First-principles data

DFT-PBEsol gives the PtZr2Ge(010) surface (P21/m) (5.9 Å film) a surface energy per unit area of 1.96 J/m².
DFT (LDA) predicts that the GaAgOS(001) surface (P21/c) (14.6 Å film) (remark: doubtful: it includes the strain energy of another functional's geometry) has a surface energy per unit area of 0.62 J/m².
DFT-PBEsol gives the Co2Fe8Si(001) surface (C2/m) (11.9 Å film) a surface energy per unit area of 3.15 J/m².
DFT (r2SCAN) gives the Cu4Ni3Co(11-20) surface (R3m) (6.2 Å film) a surface energy per unit area of 2.17 J/m².
hybrid DFT (HSE06) gives the (110) surface of CuI2Br (P21/m) (11.2 Å film) (remark: doubtful: it includes the strain energy of another functional's geometry) a surface energy per unit area of 0.21 J/m².
r2SCAN+rVV10 gives the Ni3Co3W2(10-10) surface (R32) (3.9 Å film) (remark: doubtful: it includes the strain energy of another functional's geometry) a surface energy per unit area of 2.86 J/m².
rev-vdW-DF2 gives the Au3Ca2Sr(101) surface (P4/mmm) (6.9 Å film) (remark: doubtful: it includes the strain energy of another functional's geometry) a surface energy per unit area of 0.87 J/m².
DFT (r2SCAN) gives the NaGeP(11-20) surface (P63mc) (7.2 Å film) a surface energy per unit area of 0.78 J/m².
hybrid DFT (HSE06) predicts that the TlGeI3(010) surface (Pnma) (4.3 Å film) has a surface energy per unit area of 0.05 J/m².
DFT (r2SCAN) gives the Zn4CdS3Te2(010) surface (Imm2) (6.1 Å film) a surface energy per unit area of 0.41 J/m².
r2SCAN+D3(BJ) gives the RbFr2Sb(0001) surface (P63/mmc) (18.0 Å film) a surface energy per unit area of 0.17 J/m².
DFT-PBEsol predicts that the Pd3VTi4(110) surface (P4/mmm) (4.1 Å film) has a surface energy per unit area of 2.03 J/m².
MACE-MPA-0 (machine-learned potential) gives the (11-20) surface of LaNiSb (P63/mmc) (10.9 Å film) a surface energy per unit area of 1.03 J/m².
DFT (LDA) predicts that the AlInScN3(010) surface (C2/c) (9.3 Å film) (remark: doubtful: it includes the strain energy of another functional's geometry) has a surface energy per unit area of 2.43 J/m².
HSE03 predicts that the CuWTa2(110) surface (P4/mmm) (6.9 Å film) (remark: doubtful: it includes the strain energy of another functional's geometry) has a surface energy per unit area of 2.66 J/m².
SevenNet-l3i5 (machine-learned potential) predicts that the (100) surface of VPd (Pnma) (13.8 Å film) has a surface energy per unit area of 1.34 J/m².
hybrid DFT (HSE06) predicts that the (11-20) surface of Zn5SSe3Te (R3m) (8.0 Å film) has a surface energy per unit area of 0.29 J/m².
DFT-PBEsol predicts that the Rb2Te5(001) surface (C2/m) (5.1 Å film) has a surface energy per unit area of 0.19 J/m².
BEEF-vdW gives the Nb8TaTi2(100) surface (C2/m) (11.6 Å film) (remark: doubtful: it includes the strain energy of another functional's geometry) a surface energy per unit area of 2.30 J/m².
DFT (r2SCAN) predicts that the Pd2YbSi(010) surface (Pnma) (6.9 Å film) has a surface energy per unit area of 1.53 J/m².
DFT-PBEsol predicts that the Al3Ir2La(110) surface (Cmcm) (12.3 Å film) has a surface energy per unit area of 1.74 J/m².
BEEF-vdW gives the (110) surface of NbRhCoGa (F-43m) (4.3 Å film) (remark: doubtful: it includes the strain energy of another functional's geometry) a surface energy per unit area of 1.73 J/m².
r2SCAN+SOC gives the Al2Ga3Y(10-10) surface (P-3m1) (11.7 Å film) (remark: doubtful: it includes the strain energy of another functional's geometry) a surface energy per unit area of 1.00 J/m².
hybrid DFT (HSE06) predicts that the Al2ZnW(100) surface (I-4m2) (5.5 Å film) (remark: doubtful: it includes the strain energy of another functional's geometry) has a surface energy per unit area of 2.47 J/m².